First-principles data

Y2Fe17N3 (P6_3/mmc); r²SCAN; average Y Bader charge: 1.79 e; average Fe Bader charge: 0.06 e; average N Bader charge: -1.53 e
C30H44N2O4 (P-1); r²SCAN+rVV10; average C Bader charge: 0.21 e; average H Bader charge: 0.02 e; average O Bader charge: -1.15 e; average N Bader charge: -1.24 e